LaCaNS (R3m) by r²SCAN -> root mean square atomic displacement (Ca, ∥ c, 298 K) 0.083 Å, root-mean-square displacement of calcium perpendicular to the c axis at 298 K 0.101 Å, root mean square atomic displacement (La, ∥ c, 298 K) 0.078 Å, root-mean-square displacement of lanthanum perpendicular to the c axis at 298 K 0.073 Å, root mean square atomic displacement (N, ∥ c, 298 K) 0.094 Å, root-mean-square displacement of nitrogen perpendicular to the c axis at 298 K 0.098 Å
VLa3PbO8 (Cmcm) by r²SCAN -> first-neighbor distance r(V–O) 1.69 Å, first-neighbor distance r(Pb–O) 2.21 Å, first-neighbor distance r(La–O) 2.36 Å
Lu2CAt2 (P-3m1), temperature: 300 K by r²SCAN+rVV10 -> median vg (heat carriers, lowest-κ direction) 1.3 km/s, median lifetime of the phonons responsible for heat conduction along the hardest heat-flow direction 91 ps
Al2GaN3 (Cm) by r²SCAN -> upper bound on the polarization switching barrier 422 meV atom⁻¹, polar double-well depth (upper bound) 294 meV atom⁻¹, upper bound on the ideal switching field 167 MV/cm, energy of the nonpolar reference structure relative to the polar phase 294 meV atom⁻¹
TiS2 (R-3m), S 2p, reference: 2H-TaS2, in space group 194 by r²SCAN -> binding energy below the valence band edge 160.72 eV, XPS binding energy shift -0.09 eV, ΔBE (initial-state contribution) -0.17 eV, core-level shift due to final-state effects 0.08 eV
ZnSb2F12 (P-1) by r²SCAN+rVV10 -> rms atomic displacement of zinc per Cartesian direction at 0 K 0.045 Å, rms atomic displacement of antimony per Cartesian direction at 0 K 0.036 Å, rms atomic displacement of fluorine per Cartesian direction at 0 K 0.066 Å
K2CuTaSe4 (Fddd), at 300 K by r²SCAN+rVV10 -> lattice thermal conductivity along the a axis 1.1 W m⁻¹ K⁻¹, b-axis lattice thermal conductivity 0.50 W m⁻¹ K⁻¹, lattice thermal conductivity along the c axis 0.34 W m⁻¹ K⁻¹
Sb2Te2S (R-3m) by r²SCAN+rVV10 -> mean phonon frequency ⟨ω⟩ for Sb atoms 93 cm⁻¹, mean phonon frequency ⟨ω⟩ for Te atoms 94 cm⁻¹, mean phonon frequency ⟨ω⟩ for S atoms 150 cm⁻¹
Zr3TiN4 (R-3m) by r²SCAN -> root mean square atomic displacement (Zr, ∥ c, 298 K) 0.055 Å, root-mean-square displacement of zirconium perpendicular to the c axis at 298 K 0.053 Å, root mean square atomic displacement (Ti, ∥ c, 298 K) 0.062 Å, root-mean-square displacement of titanium perpendicular to the c axis at 298 K 0.069 Å, root mean square atomic displacement (N, ∥ c, 298 K) 0.062 Å, root-mean-square displacement of nitrogen perpendicular to the c axis at 298 K 0.061 Å
GaPdSc (Pnma) by r²SCAN (remark: without LO-TO splitting) -> highest Γ-point phonon frequency 265 cm⁻¹
Pd2BaSe4 (P21/m), conduction electrons by r²SCAN + SOC (remark: The undoped crystal's own electrons and holes change the coefficient by 10 μV/K or more up to 10¹⁸ per cm³ at 600 K and up to 10¹⁹ at 900 K, and the second set's often at heavier doping and lower temperature too. Those values hang on the gap, and on giving electrons and holes the same relaxation time. r2SCAN usually makes a gap too narrow. HSE06 gives these bands a gap of 1.09 eV) -> Seebeck coefficient α for a doping density of 1e+18/cm³ at 900 K -285 μV/K, Seebeck coefficient α for a doping density of 1e+19/cm³ at 900 K -359 μV/K, Seebeck coefficient α for a doping density of 1e+20/cm³ at 900 K -203 μV/K, Seebeck coefficient α for a doping density of 1e+21/cm³ at 900 K -57 μV/K
OsFeSr2O6 (Fm-3m) by r²SCAN+U (remark: has imaginary modes; without LO-TO splitting) -> highest Γ-point phonon frequency 815 cm⁻¹